CsYCdI<sub>6</sub> in P312, trigonal | r2SCAN | calculated band gap: 3.0 eV
Sn3Pb3S2Se4 in C2, +1% biaxial strain in the (010) plane | TPSSh | calculated smallest direct gap: 0.364 eV